We ran r2SCAN+rVV10 on monoclinic H1 Rb1 Si1 (P2$_{1}$/m) and found that its average volume of rubidium atoms by Bader partitioning is 30.1 Å3, its average volume of silicon atoms by Bader partitioning is 30.1 Å3 and its average volume of hydrogen atoms by Bader partitioning is 10.6 Å3.